Computed values

compound & space group & system & method & remark & surface energy [J/m2] \\
\hline
orthorhombic LaTiO3 & Pnma & (100) surface, 8.4 Å film & optPBE-vdW & doubtful: it includes the strain energy of another functional's geometry & 1.3 \\
TiWP2 & P-3m1 & (11-20) surface, 11.2 Å film & r²SCAN+SOC & doubtful: it includes the strain energy of another functional's geometry & 1.9 \\
L10 NbIr (101) & - & 9.1 Å film & GGA-PBEsol & doubtful: the cells may differ in a second way, such as a distortion that only some of them made, so their differences needn't come from the stated change & 2.6 \\
monoclinic Au6Ag2Zn3 (001) & C2/m, No. 12 & 10.3 Å film & GGA-PBEsol & doubtful: this method may have relaxed the cell to another structure than the given one & 1.4 \\
monoclinic BaAgI3 (001) & C2/m, No. 12 & 15.2 Å film & r²SCAN & - & 0.2 \\
orthorhombic MnFeB2 (010) & Amm2, No. 38 & 5.8 Å film & GGA-PBEsol & - & 3.7 \\
monoclinic FeBi2F8 (010) & C2/m, No. 12 & 3.7 Å film & r²SCAN+rVV10 & doubtful: it includes the strain energy of another functional's geometry & 0.5 \\
trigonal CaAlSiH (11-20) & P3m1, No. 156 & 4.1 Å film & GGA-PBEsol & - & 1.1 \\
monoclinic AcLaS4 (010) & Cm, No. 8 & 7.7 Å film & SCAN & doubtful: it includes the strain energy of another functional's geometry & 0.7 \\
rhombohedral CrTi2ZrN4 (11-20) & R3m, No. 160 & 7.6 Å film & r²SCAN & doubtful & 2.6 \\
tetragonal Mg4HfAg5 (110) & P4/mmm, No. 123 & 9.0 Å film & HSE & doubtful: it includes the strain energy of another functional's geometry & 1.0 \\
orthorhombic SrAu2SiSe4 (010) & I222, No. 23 & 11.6 Å film & GGA-PBEsol & - & 0.3 \\